Calculated properties

TaNb6In (Pm-3), Ge substituting for In, 1 in 4; MACE-MPA-0 (machine-learned potential); energy of substitution: -1.19 eV
PdCo5 (P-3m1); PBEsol+SOC; DOS within ~0.4 eV of EF: 0.979 states/eV per atom; largest single-site spin moment (m_max): 1.771 μB; maximum absolute local orbital moment: 0.086 μB
NbHfPb2O6 (Fm-3m); HSE03; DOS within ~0.4 eV of EF: 0.357 states/eV per atom
Cs2ThCl6 (Fm-3m), (111) surface, 12.3 Å film; r²SCAN+rVV10; ionization energy: 7.38 eV
Pb3S2Se(010) surface (C2/c), 6.3 Å thick; r2SCAN meta-GGA; nearest-neighbor distance averaged over all atoms: 2.927 Å; film thickness (nucleus to nucleus): 4.236 Å; minimum distance between any two atoms: 2.903 Å
GdRbO2(11-20) surface (R-3m), 3.5 Å thick; r2SCAN meta-GGA; magnetic moment per atom: 1.75 μB per atom
MoHfAs (P31m), neutral O interstitial (O_i), 27-atom host supercell; BEEF-vdW; DOS within ~0.4 eV of EF: 0.417 states/eV per atom
Sn2Te3 (Pnma); r²SCAN+rVV10; length of lattice vector a: 9.218 Å; cell length b: 4.311 Å; lattice constant c: 16.49 Å; density ρ: 6.288 g cm⁻³; nearest-neighbor distance averaged over all atoms: 2.952 Å; average interlayer spacing: 8.243 Å